Computed values

HSE06 + SOC run on SnIrS [P21/c], conduction-band electrons finished: thermopower S with 1e+18 carriers/cm³ at 900 K = -126 uV/K, thermopower S with 1e+19 carriers/cm³ at 900 K = -460 uV/K, thermopower S with 1e+20 carriers/cm³ at 900 K = -292 uV/K, thermopower S with 1e+21 carriers/cm³ at 900 K = -131 uV/K
r²SCAN + SOC run on KBa4Sb3O [I4/mcm], p-type conduction (remark: The undoped crystal's own electrons and holes change the coefficient by 10 μV/K or more up to 10¹⁸ per cm³ at 900 K, and the second set's often at heavier doping and lower temperature too. Those values hang on the gap, and on giving electrons and holes the same relaxation time. r2SCAN usually makes a gap too narrow. HSE06 gives these bands a gap of 1.59 eV) finished: thermopower S with 1e+18 carriers/cm³ at 900 K = 220 uV/K, thermopower S with 1e+19 carriers/cm³ at 900 K = 547 uV/K, thermopower S with 1e+20 carriers/cm³ at 900 K = 357 uV/K, thermopower S with 1e+21 carriers/cm³ at 900 K = 149 uV/K
HSE06 + SOC run on SiSe [Cmc21], electrons finished: thermopower S with 1e+18 carriers/cm³ at 900 K = -572 uV/K, thermopower S with 1e+19 carriers/cm³ at 900 K = -401 uV/K, thermopower S with 1e+20 carriers/cm³ at 900 K = -212 uV/K, thermopower S with 1e+21 carriers/cm³ at 900 K = -78 uV/K
HSE06 + SOC run on LiH2PO2 (lithium hypophosphite) [C2/m], p-type conduction finished: thermopower S with 1e+18 carriers/cm³ at 900 K = 825 uV/K, thermopower S with 1e+19 carriers/cm³ at 900 K = 626 uV/K, thermopower S with 1e+20 carriers/cm³ at 900 K = 428 uV/K, thermopower S with 1e+21 carriers/cm³ at 900 K = 230 uV/K